According to PBEsol at r²SCAN's lattice, the complex formed by a C antisite on the Si site and a substitutional vanadium impurity at the Si site in 4H-SiC (4H, q = 0, C1 defect symmetry) has a mean distance from C to 4 C neighbours (for the defect's C, 96-site cell, one k-point) of 1.648 Å.